With MACE-MPA-0 (machine-learned potential), we obtain for BaIrPdO₆ (space group No. 149) an elastic constant C44 of 25.97 GPa, a Poisson's ratio (Hill average) of 0.354, a longitudinal speed of sound in a polycrystal of 4.423 km/s, a transverse speed of sound in a polycrystal of 2.103 km/s and an elastic Debye temperature of 280.5 K.